Simulation summary

[rev-vdW-DF2] ZrCpCl adsorbed on Al-terminated D023-ZrAl3(110): shortest Zr–Al bond length between adsorbate and surface = 2.87 Å, shortest Cl–Al bond length between adsorbate and surface = 2.37 Å, longest Zr–C bond in the adsorbed species = 2.54 Å, r_max(C–C), adsorbate-internal bonds = 1.43 Å, adsorbate Zr–Cl bond length = 2.59 Å